We ran HISS on neutral Zr on the Fe site in intermetallic ZrFe₄Al₈ (I4/mmm) (26-site supercell) and found that its density of electronic states g(E) within roughly 0.4 eV on either side of the Fermi level is 0.292 states/eV per atom, its spin polarisation near the Fermi level is -10.85 %, its total spin magnetic moment of the cell is 12.85 Bohr magnetons and its maximum spin magnetic moment on a single atom is 2.468 Bohr magnetons.
When a neutral Pd-on-V antisite (next to 4 Pd and 4 V) in V2Pd (P4/nmm) (24-atom cell) is calculated with HSE, the density of electronic states g(E) within roughly 0.4 eV on either side of the Fermi level is 0.621 states/eV per atom.